clean NiSi(010) (Pnma setting, b the shortest axis), I atom (bonded to 2 Ni of the surface) of reacted TiI4 (split into I2Ti (on Ni and Si), I (on Si) and I (on Ni)), adsorption density 0.89 nm⁻²
functional: r²SCAN+rVV10
remark: the thin slab distorts; the surface is metastable, as it has a lower form; other products may be lower
shortest bond length I-Ni (to the surface): 2.58 Å
longest bond length I-Ni (to the surface): 2.64 Å
height above the adsorbate-free surface's top heavy atom: 2.3 Å